With r2SCAN+rVV10, we obtain for B2H6 adsorbate on a hydroxylated monoclinic ZrO2(-111) surface with a bridging OH coverage of 4.5 per nm² (molecular adsorption, coverage 0.75 nm⁻²) (remark: not checked against measurements; at best metastable, as a reacted form is lower in r2SCAN+rVV10) an adsorbate binding energy Eb (more negative = stronger binding) of -0.54 eV. Calculations on cubic antiperovskite Ca3AuN (at the r2SCAN equilibrium geometry) with r2SCAN + SOC + Boltzmann transport with a constant mean free path (remark: not checked against measurements) yield a three-axis average of the transverse orbital MR at a field-mean free path product of 100 T nm of 0.61 %, a three-axis average of the transverse orbital MR at a field-mean free path product of 1000 T nm of 29 %, a longitudinal orbital MR (three-axis average, field × mean free path = 100 T nm) of 0.046 % and a longitudinal orbital MR (three-axis average, field × mean free path = 1000 T nm) of 1.7 %. Calculations on Ti-doped polar orthorhombic HfO2 (Pca2₁) with Ti on 3.12% of cation sites (zero external stress, single Hf31TiO64 SQS cell, lowest-lying free (unconstrained) switching path found, 32-f.u. cell) with r2SCAN meta-GGA (remark: not checked against measurements) yield a ferroelectric switching barrier of 65.1 meV per formula unit. Calculations on the reaction N-H* + SiH3Cl → N-SiH2Cl* + H2 on a-Si3N4 surface bearing 4.3 NH2 groups and 4.3 NH groups per nm² (lateral cell area: 1.16 nm²) with r2SCAN+rVV10 (remark: not checked against measurements; its edge-sharing tetrahedra may be unusually reactive; one patch of a glass that a learned potential made; other bonds change too; the slab has a lower form) yield a reaction energy from the separated reactants to the adsorbed products of -1.16 eV, an E(separated products) − E(separated reactants) of -1.07 eV and a ΔE_des (gaseous product) of 0.09 eV. With CCSD(T)//ωB97X-D3(BJ), we obtain for the electron-induced loss of a singly charged fluorine cation from gas-phase ScF3 leaving neutral ScF2 and 2 free electrons (remark: not checked against measurements) a thermochemical onset at 0 K of 24.25 eV. With r2SCAN with semicore states, we obtain for an O atom (bonded to 2 In and 1 Ga at 1.83 to 2.15 Å) in low-density amorphous structure of InGaZnO4 at 5.53 grams per cubic centimetre (sample 8, generated by quenching, no defect introduced) (remark: such values missed their lab check; a learned potential made the glass) a ¹⁷O quadrupolar coupling constant C_Q of 4.37 MHz. With HSE06 on r2SCAN geometries, we obtain for an O atom (bonded to 2 Ga and 1 Zn at 1.83 to 1.94 Å) in amorphous In-Ga-Zn-O (In:Ga:Zn = 1:3:6) (sample 3, generated by quenching, no defect introduced) (remark: such values missed their lab check; a learned potential made the glass) a ¹⁷O quadrupolar coupling constant C_Q of 5.79 MHz. With PBEsol + transition-state theory with r2SCAN vibrations, we obtain for V_Al-V_Ir divacancy in hexagonal Al3Ir (space group P63/mmc, hexagonal) (remark: the same calculation in r2SCAN missed its lab check on diffusion in compounds; a lower path may exist; the crystal distorts easily, so it may depend on the cell) a log10 D_defect (cm²/s) at 300 °C, in-plane (⊥ c) of -27.2. Calculations on an unbroken, regular Si-O bond in the vicinity of the a-SiO2-on-a-InGaZnO4 interface (model no. 2) (0.8 Å into the amorphous SiO2 from interface 2, total charge 0, reaction: Si-O + H2O → Si-OH + H-O) with RPBE (remark: one path at one site in one model; an end point may not be fully relaxed; more than one step, with one saddle converged; the path dips below its end; no saddle lies above both ends; not checked against measurements) yield an Ea,rev of 0.00 eV. Calculations on a freestanding (100)-oriented film of rocksalt ZnO (Fm-3m, 8 cation layers thick) (adsorbate-free) with r2SCAN+rVV10 (remark: the same calculation in HSE06 missed its lab check; the k-mesh can miss a band edge) yield an IP (bulk VBM, average of both sides) of 5.31 eV. Calculations on a surface Cl atom (bonded to Hf of the adsorbate; 2.1 Å above the adsorbate-free surface's top heavy atom) beside reacted HfF4 (turned into ClF4Hf (with Cl from the slab, on Si)) on Si(100)-(2×1):Cl with Cl–Si–Si–Cl dimers (surface coverage 0.85 nm⁻²) with HSE06 ΔSCF on r2SCAN+rVV10 geometries (remark: its lab check passed, but had no case like this; other products may be lower) yield a Cl 2p3/2 core-electron binding energy (CEBE) from the adsorbate-free substrate's vacuum level on a scale anchored to one measured line of 204.19 eV. Calculations on B at the (21-31) twin boundary in hcp Ru (preferred segregation site, areal solute density 1/0.93 nm⁻²) with r2SCAN meta-GGA yield a closest B-Ru separation at the solute atom of 2.12 Å, a QTAIM charge of the B solute of -0.16 e and a Voronoi cell volume of the B solute of 10.3 Å³. Calculations on enol-form Hacac on the clean Pt(111) surface (molecular adsorption, coverage 0.94 nm⁻²) with r2SCAN+rVV10 yield a length of the shortest adsorbate-to-surface C-Pt bond of 2.13 Å, a length of the shortest adsorbate-to-surface O-Pt bond of 2.09 Å, a largest change in d(C–O) from the free to the adsorbed molecule of 0.118 Å, a largest C-C bond length change upon adsorption of 0.073 Å and a largest change in d(O–H) from the free to the adsorbed molecule of -0.017 Å. With HSE06 on r2SCAN+rVV10 geometries, we obtain for an unsupported 3-cation-layer HfO2 (-111) slab cleaved from the monoclinic P21/c phase (4 H2O adsorbed on each surface per 44 Å² cell) (remark: not checked against measurements; some molecules are loosely bound and turn easily; sensitive to the arrangement of H; the k-mesh can miss a band edge) an electron affinity from the bulk band edge for the surface with the higher vacuum level of 0.54 eV and a bulk-based EA of the surface with the lower E_vac of 0.50 eV. Calculations on the point defect Sb_Si in 4H-SiC (space group P63mc, hexagonal) (4H polytype, Si(h) site, q = +1, no phonon-carrier scattering, defect concentration 1×10²⁰ cm⁻³, directionally averaged) with r2SCAN + T-matrix and Boltzmann transport (remark: this method missed its lab check on dopants that give free carriers) yield a lattice thermal conductivity at 300 K with defect scattering from the mass difference only of 167 W m-1 K-1. With LAK ΔSCF on r2SCAN geometries, we obtain for an O atom (of a hydroxyl; neighbours Ga at 1.97 Å (which has 5 O), Ga at 1.99 Å (6 O); H at 0.970 Å; 0.97 Å from the defect) at interstitial H (charge +1; as a hydroxyl; nearest metals Ga at 2.5 Å, Ga at 2.5 Å, Ga at 2.7 Å, Ga at 3.3 Å and Ga at 3.5 Å) in amorphous In-Ga mixed oxide with a molar In-to-Ga ratio of 1:2 (remark: a learned potential made the glass; without the cell's charged background, about 0.2 eV higher per unit of positive charge) an O 1s core-level shift (CLS) from the mean O binding energy in the pristine film of 1.72 eV. With B3LYP-D4/C-PCM, we obtain for the first transition state for HF-assisted hydrolysis of the Si–N bond in the silicon nitride cluster model SiF3-N(SiH3)2 in aqueous solution (3 further explicit waters, etchant at 1 mol/L, associative path; at this point: Si-F forms and H transfer) a silicon–nitrogen separation along the bond to the leaving group of 1.683 Å, an imaginary-mode frequency νi (magnitude) of 113 1/cm, a d(Si–F) of the forming bond of 2.527 Å and an angle between the forming bond and the leaving-group bond of 81 °. Calculations on [VO(O2)(OH)(H2O)3] dissolved in water (distorted pentagonal bipyramidal, singlet, ligand bound by 2 O; ligand, in any protonation state: peroxide) with B3LYP-D4/C-PCM with no outer waters yield a V-O(ligand) coordination bond length of 1.876 Å, a bond distance between vanadium and the oxo oxygen of 1.583 Å, a length of the V–O(H) bond of 1.898 Å, a shortest V–O(water) distance of 2.146 Å and a largest V–Ow bond distance of 2.407 Å. Calculations on gaseous FeH2(CO)2⁻ (doublet, anion of: dicarbonyldihydridoiron) with ωB97X-D3(BJ) yield a zero-point energy correction of 0.778 eV, a minimum harmonic frequency ω_min of 78 1/cm and a highest harmonic vibrational frequency of 2022 1/cm. With scalar-relativistic LDA, we obtain for the F–Rh pair (neutral atoms, isolated) (lowest electronic state found, head-on collision, vs. center-of-mass energy) (remark: not checked against measurements) a distance of closest approach r0 at E = 1000 eV of 0.4638 Å and a distance of closest approach r0 at E = 3000 eV of 0.3031 Å. With HSE06 on r2SCAN geometries, we obtain for an O atom (bonded to 2 In and 2 Zn at 1.97 to 2.18 Å) in amorphous In-Ga-Zn-O (In:Ga:Zn = 1:1:2) (sample 1, generated by quenching, no defect introduced) (remark: such values missed their lab check; a learned potential made the glass) a ¹⁷O quadrupolar coupling constant C_Q of -1.26 MHz. Calculations on the reaction Ru(acac)3* + H* → Ru(acac)2* + Hacac* on Ru/Si-terminated CsCl-type RuSi(110) (Hacac: acetylacetone (enol), acac: acetylacetonate) with r2SCAN+rVV10//rev-vdW-DF2 (remark: this method puts whole depositions too far uphill) yield a reaction energy E_rxn, non-interacting separate adsorbates of -1.32 eV. Calculations on a C atom (bonded to 3 H and O; one of 4 alike) of intact adsorbed Ti(OMe)4 on OH-terminated amorphous Al2O3 (7.2 OH nm⁻²) (surface coverage 0.90 nm⁻²) with r2SCAN ΔSCF on r2SCAN+rVV10 geometries (remark: not checked against measurements; one small patch, and a learned potential made the glass; the surface is metastable, as it has a lower form) yield a core-level C 1s binding-energy shift (relative to C bonded to 3 H and O in gaseous Ti(OMe)4) of -0.08 eV, an initial-state part of the C 1s shift (relative to C bonded to 3 H and O in gaseous Ti(OMe)4) of 0.71 eV and a final-state (screening) part of the C 1s shift (relative to C bonded to 3 H and O in gaseous Ti(OMe)4) of -0.79 eV. Calculations on gaseous GeF2I2⁻ (doublet, anion of: difluorodiiodogermane) with ωB97X-D3(BJ) yield a zero-point energy correction of 0.141 eV, a minimum harmonic frequency ω_min of 47 1/cm and a highest harmonic vibrational frequency of 636 1/cm.